Simulation summary

Within r²SCAN, an unsupported Ø 1.2 nm nanowire with [100] axial orientation, made of Al1 Pt1 in P213, #198 (38 atoms per unit cell, composition Al19Pt19) is found to have a g(EF), electronic density of states per atom at the Fermi level of 0.373 states/(eV atom).
A freestanding 1.02-nm-thick (100)-oriented thin film of Al3 Sc1 in Pm-3m, #221 (5 atomic planes, Al termination on each side, ordered O adsorption on the top surface at 6 atoms nm⁻²) was studied in PBEsol on rescaled r²SCAN geometries, where its Fermi-level DOS normalized per conductor atom equals 0.293 states/(eV atom).
Within PBEsol, randomly distributed O interstitials in Al3 Nb1 in I4/mmm, #139 (tetragonal D022, 6.2 defects for every 100 host lattice sites) is found to have a g(EF), electronic density of states per atom at the Fermi level of 0.11 states/(eV atom).
An unsupported Ø 1.65 nm nanowire with [10-10] axial orientation, made of Os in P63/mmc, #194 (72 atoms per period) was studied in r²SCAN, where its g(EF), electronic density of states per atom at the Fermi level equals 0.884 states/(eV atom).